At the HSEsol level, a sheet of Ge2SeTe (space group R3m) (1 layer) (remark: doubtful) shows a CBM depth below vacuum of 3.27 eV. At the r²SCAN+rVV10 level, Zn$_{\mathrm{Pd}}$ (next to 4 Hf and 8 Pd) in HfPd$_{6}$Al (space group P4/mmm, tetragonal) (1-in-24 replacement) shows a D(E) averaged from about 0.4 eV below to about 0.4 eV above E$_{F}$ of 0.189 states/eV per atom. According to PBEsol, neutral Nb$_{\mathrm{Ti}}$ (site 3 of 3) in Zr$_{2}$Ti$_{3}$NbN$_{6}$ (space group P3m1, trigonal) (supercell size: 48 atoms, reference: pure elements) has a formation energy E$_{f}$ of 1.30 eV. At the r²SCAN level, CaGa$_{2}$As$_{2}$O$_{7}$ (space group R32, rhombohedral) shows a formation energy of -2.01 eV/atom. At the RS-DDH level, neutral Mg$_{\mathrm{Se}}$ (site 2 of 2) in MgZn$_{5}$Se$_{2}$Te$_{4}$ (space group P3m1, trigonal) (36-atom host supercell) (remark: doubtful: the moment doesn't fit the electron count, so bands are partly filled on this k-mesh) shows a calculated largest energy gap near the Fermi level of 0.500 eV, a calculated energy gap between occupied and unoccupied states of 0.000 eV, a total magnetic moment per cell of 1.5 μ_B and a highest spin magnetic moment among all atomic sites of 0.123 μ_B. According to optB88-vdW, Al$_{\mathrm{In}}$ (site 2 of 4) in In$_{4}$NAs$_{3}$ (space group P2$_{1}$, monoclinic) (1-in-16 replacement) (remark: doubtful: it includes the strain energy of another functional's geometry) has a substitution energy of -1.06 eV. According to r²SCAN, As$_{\mathrm{Se}}$ in AgCd$_{2}$GaSe$_{4}$ (space group I$\bar{4}$2m, tetragonal) (1-in-16 replacement) has a total magnetic moment per cell of 1 μ_B and a highest spin magnetic moment among all atomic sites of 0.268 μ_B. According to r²SCAN+D3(BJ), neutral Vac$_{\mathrm{C}}$ in ordered Hf$_{1.5}$Zr$_{0.5}$CN (space group C2/m, monoclinic) (supercell size: 32 atoms, reference: pure elements) (remark: doubtful: it includes the strain energy of another functional's geometry) has a formation energy E$_{f}$ of 2.22 eV. According to r²SCAN+D3(BJ), Ca$_{6}$Zn$_{5}$Sn (space group Immm, orthorhombic) has a mean atomic volume of 24.4 Å^3/atom. According to HSE06, Pt3Cu8 (space group C2/m) (remark: doubtful: the k-mesh, or the interpolation on it, may be too coarse) has a D(E) averaged from about 0.4 eV below to about 0.4 eV above E$_{F}$ of 0.220 states/eV per atom. At the PET-OMat-S (machine-learned potential) level, Br$_{\mathrm{Cl}}$ in PbFCl-type gadolinium oxychloride (1-in-8 replacement) shows a substitution energy of 0.68 eV. At the MACE-MPA-0+D3(BJ) (machine-learned potential) level, Ta substituting for Zr in ZrGeSSe3 (space group Cmc21) (1 in 6) shows a substitution energy of 1.60 eV.